Computed values

- rhombohedral ZnBi2F12 (space group R-3, rhombohedral), (0001)-oriented surface: r2SCAN+rVV10 surface energy 0.14 J/m2
- orthorhombic Cu4Ac3Si4 (space group Immm, orthorhombic), (015)-oriented surface: DFT (r2SCAN) surface energy 1.09 J/m2